crystal, symmetry, system, theory, result
ZnHg₂S₂Se, "Cmc2₁, No. 36", -, DFT (r2SCAN), conduction-band effective mass 0.05 m_0
BaSrAl₄S₈, "C222, No. 21", -2% isotropic strain within the (100) plane, DFT (r2SCAN), strain energy 5.013 meV per atom; average in-plane stress (tensile positive) -1.626 GPa
CaHfS₃, "R-3, No. 148", -, HSE12, optical absorption threshold at 10 per micron 3.791 eV; power reflection coefficient at 589 nm 18.42 %; refractive index at 589 nm 2.503; optical extinction coefficient at a wavelength of 589 nm 0.000; refractive index at 193 nm 2.284; optical extinction coefficient at a wavelength of 193 nm 1.175
HfIrFeB₂, "I-4m2, No. 119", -, r²SCAN+rVV10, formation energy from the elements -0.55 eV/atom
Pt₈Cu, "I4/mmm, No. 139", with the lattice vectors of Rh₈Cu, DFT (r2SCAN), bulk modulus B 422 GPa
BiScOS₂, "P4/nmm, No. 129", -, DFT (r2SCAN), V/N 19.4 A^3/atom
Fe₅Sn, "Cmmm, No. 65", -, DFT (PBEsol), electronic DOS in a window of about ±0.2 eV centered on the Fermi energy 0.989 states/eV per atom; spin polarisation in the vicinity of the Fermi level -34.25 %; maximum site-projected spin moment 2.452 Bohr magnetons
Cd₃MgSSe₃, "P3m1, No. 156", -, DFT (PBEsol), bulk modulus B 53 GPa
Sc3CuGa3Ge2, P-62m, -, DFT (r2SCAN), calculated energy gap 0.00 eV
Rb₂AsGeH, "P2₁/m, No. 11", -, TPSS, hole effective mass (harmonic mean over directions) 0.422 m_0
WTeO6, Cmmm, -, DFT (PBEsol), conduction-band effective mass 0.39 m_0
Pd₅Mg, "P-62m, No. 189", -, DFT (PBEsol), V/N 14.8 A^3/atom